[PBEsol] Pt2CoSi3 (P2_1/m, monoclinic): N(E) within ~0.4 eV of E_F = 0.274 states/eV per atom
[HSE06] In5NP2As2 (Cm, monoclinic), neutral missing In atom (v_In) (site 3 of 5), supercell of 30 atoms (remark: doubtful: the moment doesn't fit the electron count, so bands are partly filled on this k-mesh): calculated largest energy gap near the Fermi level = 0.317 eV, calculated HOMO-LUMO energy gap ΔE_HL = 0.000 eV, M_tot per cell = 0.504 μB, largest atomic spin magnetic moment = 0.104 μB